DFT results

Task: estimate the HSE06 result for cobalt on the palladium site (Co_Pd) (site 1 of 4) in Pd9Au2Zn (P4/mmm) (on 1 of 18 sublattice sites) (remark: doubtful: it includes the strain energy of another functional's geometry).
Answer: ΔE_sub -1.0 eV

Task: estimate the r2SCAN result for a neutral vacant copper site (Va_Cu) (site 3 of 5) in ordered Cu7In0.5Ga0.5 (P4/mmm) (periodic cell with 32 atoms).
Answer: average outward displacement of the defect's nearest neighbors -0.018 Å and maximum displacement of a host atom from its unrelaxed position 0.151 Å